r2SCAN meta-GGA run on CaCu₃O₁₂Si₄ [Im3̄] finished: theoretical density = 5.32 g cm⁻³, decomposition energy (negative if stable) = 177 meV per atom, cohesive energy = 5.56 eV atom⁻¹
HSE06 hybrid DFT run on HgZnF4 [Cmmm] finished: magnetic moment per atom = 0.00 μB per atom
r2SCAN meta-GGA run on ordered Cs₁.₅Li₁.₅As [R3̄m] finished: Eb (indirect exciton, incl. ionic screening) = 0.0407 eV, lowest exciton binding energy including phonon screening = 0.0407 eV, phonon-screened radius of the lowest exciton = 15.8 angstrom, relative weakening of the lowest-lying exciton's binding by ionic polarisation = 59 %, upper phonon energy cutoff capturing nine-tenths of the lattice contribution to screening = 24 meV
r2SCAN+rVV10 run on CuSbSe2 [P-3m1] finished: calculated band gap = 0.12 eV [observed: CuSbSe2 (Pnma): band gap = 1.09 eV (approximate value)]